Ag9In2Sn (space group P-3m1) by LDA (VWN) -> density of states N(E) averaged over approximately E_F ± 0.4 eV 0.301 states/eV per atom